formula & space group & method & remark & result \\
\hline
Sc$_{2}$BrCl$_{2}$ & C2/m & r2SCAN+rVV10 & - & electron effective mass along [010] 1.4 mₑ; effective mass of electrons at an angle of 2° to the crystallographic c axis 2.6 mₑ; CB effective mass m$_{e}$* at 2° from the a* direction 6.2 mₑ \\
Ni$_{2}$CaGeAs & I4mm & r2SCAN & - & bare conduction-electron plasma energy E$_{p}$ 4.66 eV; smallest principal Drude plasma energy ħω_p 4.45 eV; lowest plasmon energy 16.45 eV; fraction of incident sunlight absorbed by an opaque specimen 47 %; T$_{vis}$ of a 10 nm film 40 %; width of the energy range where the principal components of Re ε differ in sign 0.00 eV \\
KZn4Sb3O12 & R3 & r2SCAN & - & calculated direct-gap volume deformation potential a$_{V}$ -4.87 eV; bulk modulus B 127 GPa \\
KZrF5 & P-1 & HSE06 & - & calculated E$_{gap}$ 8.1 eV \\
Zn$_{6}$Ir$_{11}$B$_{6}$ & Pmmm & r2SCAN & - & g(E$_{F}$) 0.18 per eV per atom \\
Pd$_{2}$Sr$_{3}$O$_{6}$ & C2/c & r2SCAN & - & cell volume per atom 14 A^3/atom \\
Al$_{4}$CuPt & P4/mmm & r2SCAN & - & occupation n_5d per Pt atom 9.1; occupied Pt 5d band center relative to the Fermi level -4.49 eV; occupation n_3d per Cu atom 9.7; occupied Cu 3d band center relative to the Fermi level -4.09 eV; occupation n_3p per Al atom 2.1; occupied Al 3p band center relative to the Fermi level -3.64 eV \\
AuPt$_{3}$Pd & C2/m & r2SCAN & - & small-sphere absorption in water over the 400–700 nm range 15 μm²/μm³; small-sphere absorption in water over the 700–1350 nm range 1.8 μm²/μm³ \\
Ca2Pd4Ga3Sn & P-4m2 & r2SCAN & - & V$_{zz}$(Ca) 0.82 ×10²¹ V/m²; EFG asymmetry parameter η at the Ca site 0.25; magnitude of the Ca quadrupole coupling constant 0.813 MHz; highest nuclear quadrupole resonance frequency of calcium 0.173 MHz; V$_{zz}$(Sn) -11.2 ×10²¹ V/m²; EFG asymmetry parameter η at the Sn site 0.00 \\
ZnPt$_{5}$Y$_{4}$ & C2/m & r2SCAN & - & Fermi-level DOS including spin-orbit effects 0.44 per eV per atom; cohesive energy with SOC 5.55 eV atom⁻¹ \\
Al$_{3}$IrZr$_{2}$ & R$\bar{3}$m & r2SCAN & metallic, and in good metals electrons carry most of the heat & K/μ 1.57; speed of longitudinal sound waves 6.23 km s⁻¹; transverse speed of sound 3.66 km s⁻¹; average speed of sound 4.05 km s⁻¹; Debye temperature θ$_{D}$ 469 K; minimum lattice contribution to the thermal conductivity 1.1 W m-1 K-1 \\
CrRaTeO$_{6}$ & C2 & r2SCAN & - & average atomic basin volume of radium from Bader analysis 29.8 Å³; average atomic basin volume of chromium from Bader analysis 6.9 Å³; average atomic basin volume of tellurium from Bader analysis 8.8 Å³; average atomic basin volume of oxygen from Bader analysis 15.2 Å³ \\
MgTe (magnesium telluride) & Pmmn & r2SCAN+rVV10 & - & occupation n_5s per Te atom 1.9; occupied Te 5s band center relative to the valence band maximum -9.94 eV; occupation n_5p per Te atom 5.3; occupied Te 5p band center relative to the valence band maximum -1.41 eV \\
Sr5Si2P6 & Pbam & r2SCAN+rVV10 & - & effective mass of electrons 0.31 mₑ \\
Ca2Rh4InSn3 & P-4m2 & r2SCAN & - & V$_{zz}$(Ca) 0.77 ×10²¹ V/m²; EFG asymmetry parameter η at the Ca site 0.07; magnitude of the Ca quadrupole coupling constant 0.762 MHz; highest nuclear quadrupole resonance frequency of calcium 0.163 MHz; V$_{zz}$(In) -1.83 ×10²¹ V/m²; EFG asymmetry parameter η at the In site 0.00 \\
PbS$_{2}$O$_{3}$ & Pbca & r2SCAN+rVV10 & - & occupation n_2p per O atom 4.8; occupied O 2p band center relative to the valence band maximum -3.67 eV \\
Cu$_{2}$Li$_{3}$F$_{7}$ & Cmc2$_{1}$ & r2SCAN & - & formation energy from the elements -2.5 eV atom⁻¹ \\
Pb$_{24}$K$_{5}$ & I$\bar{4}$3m & r2SCAN & - & bulk modulus K 32 GPa \\
In$_{2}$K$_{3}$I$_{5}$ & C2/m & r2SCAN+rVV10 & - & formation energy from the elements -1.2 eV atom⁻¹ \\
ZnIr$_{5}$Mg$_{2}$B$_{2}$ & P4/mbm & r2SCAN & - & small-sphere absorption in water over the 400–700 nm range 19 μm²/μm³; small-sphere absorption in water over the 700–1350 nm range 6.7 μm²/μm³ \\
BaSr2Al6 & P6/mmm & r2SCAN & - & lightness in the CIE L*a*b* color space 64; redness (a*) 7; b* -19; C*$_{ab}$ 20 \\
NbPN$_{3}$ & Amm2 & r2SCAN & - & Fermi-level DOS projected onto Nb 4d orbitals (per eV per Nb atom) 0.59; Fermi-level DOS projected onto P 3p orbitals (per eV per P atom) 0.018; Fermi-level DOS projected onto N 2p orbitals (per eV per N atom) 0.022 \\
Au2BiSb & Pmmn & r2SCAN+rVV10 & - & spectral reflectance R(λ) at 450 nm 57 %; spectral reflectance R(λ) at 550 nm 61 %; spectral reflectance R(λ) at 633 nm 66 %; spectral reflectance R(λ) at 650 nm 66 % \\
C3H16Cd2N2O14S3 & P-1 & r2SCAN+rVV10 & - & ⟨q$_{Bader}$⟩(N) -1.13 e; ⟨q$_{Bader}$⟩(H) 0.37 e; ⟨q$_{Bader}$⟩(Cd) 1.47 e; ⟨q$_{Bader}$⟩(C) 0.20 e; ⟨q$_{Bader}$⟩(S) 4.06 e; ⟨q$_{Bader}$⟩(O) -1.39 e \\
MnSrLi$_{3}$N$_{3}$ & R$\bar{3}$ & r2SCAN shifted to the HSE06 gap & - & calculated absorption onset relative to the band gap 0.02 eV; lowest photon energy with direct absorption coefficient α$_{dir}$ ≥ 10 μm⁻¹ 2.74 eV; α at 589 nm (direct transitions only) 0.00 per μm; ideal solar cell efficiency for a 0.5 μm thick absorber with direct absorption only 8.7 % \\
BaPdCuGe2 & I-4m2 & r2SCAN & - & average atomic basin volume of barium from Bader analysis 25.6 Å³; average atomic basin volume of palladium from Bader analysis 21.0 Å³; average atomic basin volume of copper from Bader analysis 15.9 Å³; average atomic basin volume of germanium from Bader analysis 22.0 Å³ \\
Pd$_{3}$Li$_{4}$KF$_{12}$ & Im$\bar{3}$ & r2SCAN & - & minimum Pd–F interatomic distance 1.98 Å; minimum Li–F interatomic distance 2.04 Å; minimum K–F interatomic distance 2.74 Å \\
VTlHCl$_{6}$ & P1 & r2SCAN+U+rVV10 & - & net magnetization 0.051 T \\
trigonal dititanium carbide & R$\bar{3}$m & r2SCAN & - & calculated E$_{gap}$ 0.0 eV \\
AlCu$_{4}$Lu & Cmmm & r2SCAN & - & bare conduction-electron plasma energy E$_{p}$ 6.54 eV; smallest principal Drude plasma energy ħω_p 5.85 eV; lowest plasmon energy 14.08 eV; localized surface plasmon resonance quality factor −ε$_{1}$/ε$_{2}$ at 633 nm 1.7; fraction of incident sunlight absorbed by an opaque specimen 27 %; T$_{vis}$ of a 10 nm film 47 % \\
HfRuSb & F-43m & r2SCAN & - & occupation n_5p per Sb atom 3.5; occupied Sb 5p band center relative to the Fermi level -3.37 eV \\
Ir$_{4}$TiCa$_{2}$Si$_{3}$ & P$\bar{4}$m2 & r2SCAN & - & minimum Ir–Si interatomic distance 2.40 Å; minimum Ti–Ir interatomic distance 2.50 Å; minimum Ca–Si interatomic distance 3.13 Å \\